optPBE-vdW run on lutetium oxide bromide, Te_Br center in a sheet, 25% Te substitution finished: calculated E_gap (HOMO-LUMO) = 0.000 eV
DFT (LDA) run on Ga3AlAs4 [R3m], Pb substituting for Al (site 2 of 2), 1 in 6 finished: calculated E_gap (HOMO-LUMO) = 0.000 eV
DFT-HSE06 run on Ga8PAs7 [R3], Te substituting for As (site 1 of 3), 1 in 14 finished: calculated E_gap (HOMO-LUMO) = 0.000 eV
DFT-r2SCAN run on Na3Sn2F6Cl [R-3c], Bi substituting for Sn, 1 in 4 finished: calculated E_gap (HOMO-LUMO) = 0.000 eV
DFT-HSE06 run on HfSe [I4₁md, No. 109], P_Se center, 1/18 substitution finished: calculated E_gap (HOMO-LUMO) = 0.000 eV
HSE12 run on manganese(II) pyrovanadate [P1̄, No. 2], neutral v_O center (4-fold site), periodic cell with 66 atoms finished: calculated E_gap (HOMO-LUMO) = 1.194 eV, total spin magnetic moment of the cell = 62 μ_B, maximum local spin moment = 4.567 μ_B
AM05 run on InGa₆P₃As₄ [Cm, No. 8], Sn_Ga center (site 1 of 6), 1/18 substitution finished: calculated E_gap (HOMO-LUMO) = 0.000 eV
DD-RSH-CAM run on rhombohedral aluminium trifluoride, O_F center, 1/24 substitution finished: calculated E_gap (HOMO-LUMO) = 9.938 eV, total spin magnetic moment of the cell = 1 μ_B, maximum local spin moment = 0.785 μ_B
DFT-HSE06 run on ilmenite-type CuVO₃ [R3̄, No. 148], Fe_V center, 1/8 substitution finished: calculated E_gap (HOMO-LUMO) = 0.301 eV, total spin magnetic moment of the cell = 3 μ_B, maximum local spin moment = 4.036 μ_B
r²SCAN+rVV10 run on Ca₃Ag₈ [Im3̄m, No. 229] finished: calculated E_gap (HOMO-LUMO) = 0.000 eV
vdW-DF2 run on NbSeI₃ [C2/c, No. 15], P_Se center, 1/8 substitution finished: calculated E_gap (HOMO-LUMO) = 0.208 eV
DFT-HSE06 run on Cs₂VF₆ [Fm3̄m, No. 225], Cr_V center, 1/4 substitution finished: calculated E_gap (HOMO-LUMO) = 0.687 eV, total spin magnetic moment of the cell = 5 μ_B, maximum local spin moment = 1.998 μ_B
SCAN+rVV10 run on In₇As₂Sb₅ [P1, No. 1] finished: calculated E_gap (HOMO-LUMO) = 0.000 eV
DFT-r2SCAN run on Cu6SnWSe8 [I-4m2], Cd substituting for Cu, 1 in 12 finished: calculated E_gap (HOMO-LUMO) = 0.000 eV
HSE06+D3(BJ) run on Sb₄Se₃ [R3̄m, No. 166], neutral Sbᵢ center, periodic cell with 28 atoms finished: calculated E_gap (HOMO-LUMO) = 0.000 eV
DFT-HSE06 run on ScZrRuIn [P4mm, No. 99] finished: calculated E_gap (HOMO-LUMO) = 0.058 eV
DFT-HSE06 run on InGa₄Te₇ [Pmn2₁, No. 31], Si_Ga center (site 2 of 2), 1/8 substitution (remark: doubtful: a missing or small moment may come from starting with too little spin, or none) finished: calculated E_gap (HOMO-LUMO) = 0.000 eV
r²SCAN0 run on SrSi2-type barium silicide, Cr_Si center, 1/16 substitution (remark: doubtful) finished: calculated E_gap (HOMO-LUMO) = 0.000 eV, total spin magnetic moment of the cell = 4 μ_B
DD-r²SCANH run on GaBPAs [R3m, No. 160], neutral V_P center, (0001) biaxial strain ε = -1.2% (indexed on the ordered crystal's axes), 28 atoms per cell finished: calculated E_gap (HOMO-LUMO) = 0.638 eV, total spin magnetic moment of the cell = 1 μ_B, maximum local spin moment = 0.314 μ_B
DFT-PBEsol run on Sn₆S₂SeTe₃ [C2/m, No. 12], P_Te center (site 2 of 2), 1/9 substitution finished: calculated E_gap (HOMO-LUMO) = 0.000 eV, calculated maximum bandgap in the neighbourhood of the Fermi energy = 0.209 eV
B1WC run on Hf₂ZrTi₂S₁₀ [P3m1, No. 156], Cl_S center (site 8 of 10), 1/30 substitution finished: calculated E_gap (HOMO-LUMO) = 0.000 eV
DFT (LDA) run on Hg₃Zn₃SeTe₅ [Pm, No. 6] finished: calculated E_gap (HOMO-LUMO) = 0.000 eV
HSE12s run on rocksaline MgMoN₂, Gd_Mo center, 1/8 substitution finished: calculated E_gap (HOMO-LUMO) = 0.000 eV
WC run on LaGaSbBi [C222₁, No. 20], Te_Sb center, 25% Te substitution finished: calculated E_gap (HOMO-LUMO) = 0.000 eV